{"formula": "Fe3MnLi4O8", "sg": "C2/m, monoclinic", "xc": "r2SCAN+U", "net magnetization [μB/atom]": 0.0}
{"formula": "CrCoCuO4", "sg": "P4122, tetragonal", "xc": "r2SCAN+U", "net magnetization [μB/atom]": 0.3}
{"formula": "Mo2V4Ti3", "sg": "C2/m, monoclinic", "xc": "r2SCAN", "net magnetization [μB/atom]": 0.0}
{"formula": "Zr4MgSc", "sg": "P21/m, monoclinic", "xc": "r2SCAN", "net magnetization [μB/atom]": 0.0}
{"formula": "Ni2CeSb2", "sg": "P4/nmm, tetragonal", "xc": "r2SCAN", "net magnetization [μB/atom]": 0.0}
{"formula": "RhCrV2", "sg": "P4/mmm, tetragonal", "xc": "r2SCAN", "net magnetization [μB/atom]": 0.3}
{"formula": "WTlRbBr6", "sg": "P-31c, trigonal", "xc": "r2SCAN+U+rVV10", "net magnetization [μB/atom]": 0.2}
{"formula": "MnHClF2", "sg": "P21/m, monoclinic", "xc": "r2SCAN+U+rVV10", "net magnetization [μB/atom]": 0.0}
{"formula": "MnCu2TeO6", "sg": "R3, rhombohedral", "xc": "r2SCAN+U", "net magnetization [μB/atom]": 0.3}
{"formula": "RhY2La", "sg": "Pnma, orthorhombic", "xc": "r2SCAN", "net magnetization [μB/atom]": 0.1}
{"formula": "Gd3Ni6Ga2", "sg": "Im-3m", "xc": "r2SCAN", "net magnetization [μB/atom]": 2.0}
{"formula": "Al2IrCo2FeHf2", "sg": "P-4m2, tetragonal", "xc": "r2SCAN", "net magnetization [μB/atom]": 0.0}
{"formula": "Ta12O33P", "sg": "C2, monoclinic", "xc": "r2SCAN", "net magnetization [μB/atom]": 0.0}
{"formula": "InNi6P", "sg": "R-3m, rhombohedral", "xc": "r2SCAN", "net magnetization [μB/atom]": 0.0}
{"formula": "FeSc2", "sg": "C2/m, monoclinic", "xc": "r2SCAN", "net magnetization [μB/atom]": 0.0}
{"formula": "TiMnPt2", "sg": "P4/mmm", "xc": "r2SCAN", "net magnetization [μB/atom]": 0.7}